## Mn substituting for Cu at the coincidence interface of Al-terminated θ-CuAl2(001) with two sheets of graphene, one solute atom per 1.08 nm², matched at 3:20 surface cells, rotated by 15°, graphene strained by 3.5% and -0.4%
r2SCAN+rVV10 results
remark: the same calculation in r2SCAN missed its lab check; an idealized interface, with no sites tried inside the graphene
ΔW_sep per solute atom (Rice-Wang), solute on the CuAl2 fracture surface, negative for embrittlement: -0.03 eV
shift in the work of separation per unit interface area due to segregation, for cleavage leaving the solute on CuAl2: 0.00 J/m²

## non-crystalline In–Ga–Zn oxide with [In]:[Ga]:[Zn] = 1:4:1, O atom (bonded to 1 In, 1 Ga and 1 Zn; 3.21 Å from the defect) at an O vacancy holding two H (charge +2; as one H on metal and a hydroxyl; the missing O was bonded to 1 In, 1 Ga and 2 Zn; nearest metals Zn at 1.9 Å, Zn at 2.0 Å, Ga at 2.2 Å, In at 2.4 Å and Ga at 3.5 Å)
r²SCAN results
remark: not checked against measurements; a learned potential made the glass; the structure isn't a minimum in HSE06; without the cell's charged background, about 0.2 eV higher per unit of positive charge; with the core hole its sign may differ
initial-state O 1s core-level shift (CLS) from the mean O binding energy in the defect-free film: -0.32 eV
initial-state O 1s core-level binding energy shift relative to the same atom in the defect-free structure: 0.02 eV

## acid hydrolysis of the Si–O bond in the low-k organosilicate cluster model Si(CH3)3-OH by aqueous H3O⁺, extra explicit H2O: 3, etchant: 1 mol/L, pathway: direct, no adduct
ωB97M-V/C-PCM//B3LYP-D4 results
remark: this method missed its lab check; probably too high, as the hydronium must stay beside the bond
Gibbs free energy of association of the separated reactants into the reactant complex at 25 °C: 30.9 kJ mol⁻¹
Gibbs energy of the transition state relative to the separated reactants (Si-O forms and Si-O breaks, 25 °C): 68.6 kJ/mol

## reaction Si(CH3)2(N(CH3)2)* → Si(CH3)(N(CH3)2)* + CH3* on W(110)
rev-vdW-DF2 results
remark: not checked against measurements
reaction energy E_rxn, non-interacting separate adsorbates: -0.57 eV

## gaseous SiH3(OH), name: silanol
binary-encounter-Bethe (BEB) theory on G0W0 levels//ωB97X-D3(BJ) results
remark: not checked against measurements
Maxwellian electron-impact ionization rate coefficient at Te = 2 eV: 7.5e-17 m³/s
Maxwellian electron-impact ionization rate coefficient at Te = 3 eV: 8.3e-16 m³/s
Maxwellian electron-impact ionization rate coefficient at Te = 5 eV: 6.6e-15 m³/s
Maxwellian electron-impact ionization rate coefficient at Te = 10 eV: 3.9e-14 m³/s

## bare Mo(110) surface, band of the C-H stretch of CH3 bonded to Mo and Si (the 3rd highest in wavenumber of 3 such; one mode per cell) at the reacting site after the step SiHMe3 → SiMe3* + H*, cell area 1.1 nm²
r2SCAN+rVV10 results
remark: not checked against measurements; the product may have lower forms
absolute IR intensity A per cell (E-field perpendicular to the surface): 0.6 km/mol

## AlMo3 [Pm-3n], Cr diffusion by exchange with a vacancy, occupying the Mo lattice site, associated with a missing Mo atom
r²SCAN results
remark: not checked against measurements; an upper bound; activation energies built on it missed their lab check
barrier to long-range 3D migration: 3.25 eV
E_saddle,max (solute hops) − E_min (solute–vacancy pair): 2.71 eV

## perovskite CaTiO3 with 4 Ba for Ca and 4 Zr for Ti in 8 formula units, one quasi-random cell, stress-free, space group P1, pseudocubic axes a ≤ b ≤ c
r2SCAN+rVV10 results
remark: not checked against measurements; the perovskite cell's tilts and polarity may come from its cation order
maximum deviation of the cell angles from 90°: 0.1 deg

## breakup of surface-bound SiH3I into an adsorbed SiH2I fragment and one hydrogen adatom on the scandium/silicon-terminated (010) face of ScSi (c the shortest axis, b the longest)
rev-vdW-DF2 results
remark: this method missed its lab check; the path may rise further; the barrier may be far too high, as the path may not begin at the reactant's lowest pose; it probably has a faster way to split; only an estimate, as no saddle converged
saddle-point energy with respect to the gaseous reactant: -0.69 eV

## zinc-blende SiC, H_i-C_Si associate, 3C polytype, charge 0, spin 1/2, about C3v symmetry, nucleus: C with 1 H at 1.09 Å and 3 Si at 1.85 Å, 2.74 Å from the atom with the most spin
HSE06 results
isotropic HFCC for ¹³C: 43.9 MHz
¹³C anisotropic hyperfine parameter b (A∥ = a + 2b): 4.76 MHz
atomic spin population (Voronoi partitioning): 0.039 electrons
atomic s spin population ρs (PAW sphere): 0.007 electrons
l = 1 component of the spin population in the atom's PAW sphere: 0.025 electrons

## Si at the Σ11 (332)[1-10] symmetric tilt grain boundary in fcc Al, one solute atom per 1.12 nm²
r²SCAN results
remark: only its sign was checked against measurements
effect of solute on work of separation, per solute atom, Rice-Wang (positive = cohesion-enhancing, negative = embrittling), ground-state solute site on either fracture surface: -0.16 eV
change in the Griffith work of interfacial separation due to the solute (most stable site on either fracture surface): -0.02 J/m²

## wurtzite AlN [P63mc], Si on Al's site next to Ti on Al's site, charge -1, spin 3/2, about C1 symmetry, nucleus: Ti with 4 N at 2.07 to 2.24 Å, part of the defect and with the most spin
r2SCAN on HSE06 geometries results
atomic spin population (Voronoi partitioning): 1.816 electrons

## HfSiO4 [I41/amd], P on Si's site next to Y on Hf's site, charge -1, spin 1/2, about C1 symmetry, nucleus: O with 1 P at 1.68 Å and 2 Hf at 2.08 to 2.19 Å, 1.68 Å from the atom with the most spin
HSE06 results
remark: this charge is never the stable one
¹⁷O A-tensor eigenvalue of smallest magnitude: -115 MHz
¹⁷O HFC principal value Aii (second largest in magnitude): -116 MHz
¹⁷O HFC principal value Aii (greatest in magnitude): -196 MHz
A_iso^core(¹⁷O): 20.1 MHz

## Si28B6P4O75 model of BPSG with three B and two P for every 14 Si, one HF molecule, at one cell's bottleneck, in a ring of 7 Si, 1 B, 3 P and 11 O atoms, centred 2.33 Å from the nearest atom of the undisturbed glass, closest contact H to O 1.65 Å, at the transition state
r2SCAN+rVV10 results
remark: the glass is a bond-switching model; for the intact gas, which may also react with the glass
harmonic vibrational frequency of the guest's highest mode with the glass atoms frozen: 3380 cm^-1
2nd highest harmonic frequency of the guest (host atoms fixed): 850 cm^-1
3rd highest harmonic frequency of the guest (host atoms fixed): 730 cm^-1
4th largest harmonic wavenumber of the guest species with the host immobilized: 250 cm^-1
5th largest harmonic wavenumber of the guest species with the host immobilized: 190 cm^-1

## vacancy on the Si site near the interface of the HfO2/SiO2 layers on Si(110), 2.8 Å inside the Si from Si/SiO2 interface 1 (top (110) face of Si), site with 4 bonds to Si
r²SCAN results
remark: one site in one model; the same calculation in HSE06 missed its lab check
effective Hubbard correlation energy U of the defect at charge -1: -0.16 eV

## thermal ALD of TiSi2 on Si/Ti-terminated C54-TiSi2(131) (axes a < b < c) from TiCpCl3, then Si2Cl6, then H2, doses: 10 Pa for 2 s then 100 Pa for 10 s then 100 Pa for 10 s, with 5 s purges
a mean-field microkinetic model on r2SCAN+rVV10//rev-vdW-DF2 (worse than guessing on published processes) results
remark: this model missed its lab check; the model has no sink for the precursor's carbon, so any that stays limits growth; no growth of TiSi2, with solid SiC favoured; that may be false, as this functional puts deposition too far uphill; not yet steady
net Si atom uptake per ALD cycle at 300 °C: 0.021 atoms/nm²
net Ti atom uptake per ALD cycle at 300 °C: 0.00 atoms/nm²

## non-crystalline In–Ga–Zn oxide with [In]:[Ga]:[Zn] = 1:1:4, O atom (bonded to 1 In, 1 Ga and 1 Zn at 1.80 to 2.09 Å), quenched, defect-free, sample ID 5
HSE06 on r2SCAN geometries results
remark: such values missed their lab check; a learned potential made the glass
electric quadrupole coupling constant C_Q of the O-17 nucleus: 3.74 MHz

## GaAs(110) surface without adsorbates, reaction H2O → OH* + H* (dissociative adsorption), 1.35 nm² surface cell
transition-state theory on HSE06-D3(BJ)//r2SCAN+rVV10 results
remark: r2SCAN+rVV10 missed its lab check on barriers
log₁₀ of the rate of crossing the barrier from the gas, per free site, in s⁻¹, at p = 1 Torr and T = 200 °C: -4.2
log₁₀ of the rate of crossing the barrier from the gas, per free site, in s⁻¹, at p = 1 Torr and T = 300 °C: -3.0
log₁₀ of the rate of crossing the barrier from the gas, per free site, in s⁻¹, at p = 1 Torr and T = 400 °C: -2.2
log₁₀ of the first-order rate constant for reaction from the adsorbed state, in s⁻¹, at 100 °C: -6.8
log₁₀ of the first-order rate constant for reaction from the adsorbed state, in s⁻¹, at 200 °C: -2.6
log₁₀ of the first-order rate constant for reaction from the adsorbed state, in s⁻¹, at 300 °C: 0.1

## AlH3(N(CH3)3) adsorbed on Al/Ni-terminated NiAl(110) precovered with 0.6 iPr-amd per nm², 1.64 nm² cell, iPr-amd: N,N'-diisopropylacetamidinate
optB88-vdW//rev-vdW-DF2 results
remark: the same calculation in rev-vdW-DF2 missed its lab check on clean surfaces; the clean surface's cell may differ in width
weakening of adsorption relative to the clean surface (positive if weaker): 0.00 eV

## aqueous-phase ligand exchange [Ru(C2O4)(H2O)4] + C2O4²⁻ → [Ru(C2O4)2(H2O)2]²⁻ + 2 H2O, ligand, in any protonation state: oxalate
ωB97M-V/C-PCM//B3LYP-D4 with no outer waters results
remark: the same calculation in ωB97M-V/SMD missed its lab check
log10 of the stability constant at 25 °C: 14.8

## reaction Al(C2H5)3F* + ZrF3* → Al(C2H5)2F* + Zr(C2H5)F3* on D0₂₃-structured ZrAl3(110) with Al termination
r2SCAN+rVV10//rev-vdW-DF2 results
remark: this method puts whole depositions too far uphill
reaction energy E_rxn, non-interacting separate adsorbates: -1.11 eV

## metal-ferroelectric-metal stack of (001)-oriented P4mm PbZr0.5Ti0.5O3 and Ni(001) electrodes at zero bias, 17-cation-layer film ending in PbO, ordered cation arrangement, fcc Ni coherently strained to the film, monodomain
LDA on r2SCAN+rVV10 geometries results
remark: the same calculation in HSE06 missed its lab check; an interface reacted
electron Schottky barrier height with polarization pointing away from the interface: 1.04 eV
Φn (P pointing toward the interface): 0.85 eV
p-type SBH (polarization away from the interface): 1.29 eV
hole barrier height for polarization directed toward the interface: 1.48 eV

## CH3NC(CH3)O* → CH3C(O)NCH2* + H* on Cu(111)
optB88-vdW//rev-vdW-DF2 results
remark: the same calculation in rev-vdW-DF2 missed its lab check
ETS − EIS, with the adsorbed reactant as initial state: 1.49 eV

## wurtzite GaN [P63mc], O_N-Fe_Ga associate, charge +1, spin 5/2, about Cs symmetry, nucleus: Ga with 4 N at 1.94 to 1.96 Å, 3.18 Å from the atom with the most spin, mean of 2 alike
HSE06 results
e²qQ/h for ⁶⁹Ga: 6.61 MHz
η: 0.74
atomic spin population (Voronoi partitioning): 0.010 electrons
atomic s spin population ρs (PAW sphere): 0.002 electrons
l = 1 component of the spin population in the atom's PAW sphere: 0.005 electrons
integrated d spin density inside the atomic PAW sphere: 0.004 electrons

## 0.25 ML O(fcc)/Pt(111)-(2×2), C atom (in C8H10O2Ru; bonded to 2 H, C and Ru; one of 2 alike) of the adsorbed product of the step Ru(dmbd)(CO)3 → Ru(dmbd)(CO)2* + CO* (dmbd = 2,3-dimethylbutadiene), at a coverage of 0.94/nm²
r2SCAN+rVV10 results
remark: the program warned about the relaxation's electronic state; the product may have lower forms
d(C–H): 1.08 angstrom
bond length d(C-C): 1.43 angstrom
d(C–Ru): 2.18 angstrom
height h above the top non-H atom of the adsorbate-free slab: 3.2 angstrom

## bare TiN(100), Cl atom (in Cl3Si; bonded to Si) of the adsorbed product of the step SiCl3* → SiCl2* + Cl* (earlier: Si2Cl6 dissociates at its bond to SiCl3; SiCl3 = trichlorosilyl), coverage 0.86 per nm²
r2SCAN ΔSCF on r2SCAN+rVV10 geometries results
remark: not checked against measurements; the program warned about the relaxation's electronic state; the product may have lower forms
Cl 2p3/2 BE shift, initial-state part (adsorbate-free surface WF added, reference: Cl bonded to Si in gas-phase Si2Cl6): -2.21 eV

## Zn3MgSe4 [P-43m], Pd_Zn defect, chemically ordered alloy, growth conditions giving the lowest formation energy, Δμ(Pd) = -0.17 eV, Δμ(Zn) = -1.09 eV with respect to elemental Pd and Zn
r2SCAN with HSE06 band edges results
remark: not converged with the cell's size; not checked against measurements
defect formation energy of the +2 charge state for EF at the valence band edge: 1.29 eV

## gaseous Nb(NtBu)H, name: (tert-butylimido)hydridoniobium
binary-encounter-Bethe (BEB) theory on G0W0 levels//ωB97X-D3(BJ) results
remark: not checked against measurements
total electron impact ionisation cross-section at 50 eV: 20.9 Å²
total electron impact ionisation cross-section at 70 eV: 21.6 Å²
total electron impact ionisation cross-section at 100 eV: 20.6 Å²
total electron impact ionisation cross-section at 200 eV: 16.0 Å²
total electron impact ionisation cross-section at 500 eV: 9.24 Å²
total electron impact ionisation cross-section at 1000 eV: 5.57 Å²

## clean (-111) surface of HfO2 in the monoclinic phase, band of the skeletal bend at N bonded to two C and Hf (mixed with the skeletal bend at Hf bonded to N and six O; the lower in wavenumber of 2 such; one mode per cell) at the reacting site after the step SiMe2(NMe2)2 → SiMe2(NMe2)* + NMe2*, cell area 1.3 nm²
PBEsol results
remark: such values missed their lab check in r2SCAN+rVV10; the product may have lower forms; less sure, as it couples to atoms that were held
harmonic frequency: 335 cm^-1

## single Nb atom on freestanding 1H-MoTe2 monolayer with one Te vacancy in the top Te layer
rev-vdW-DF2 on r2SCAN+rVV10 geometries results
remark: not checked against measurements; the top is a crossing of two electronic states; from below, a trap on the path costs more to leave; assumes that the spin changes freely; leaving the opening costs more
through-layer migration barrier for an atom landing on the upper face, relative to its landing site: 4.33 eV
out-of-plane diffusion barrier across the sheet from the bottom side, from the landing site: 0.31 eV

## sapphire (Al2O3), Al_i defect, overall spin moment 0 μB when the defect charge is +3, 1 μB when it is +2
HISS results
remark: one charge is never the lowest (negative U); such values missed their lab check
vertical optical transition energy for electron ionization at q = +2: 5.11 eV
vertical transition energy for radiative hole capture, initial charge state +2: 4.34 eV

## vapor-phase ligand metathesis of SnCl2 with AlH(CH3)2 giving SnHCl and Al(CH3)2Cl
PBE0-D3(BJ)//ωB97X-D3(BJ) results
remark: not checked against measurements
enthalpy of reaction at 298 K: -22.5 kJ mol⁻¹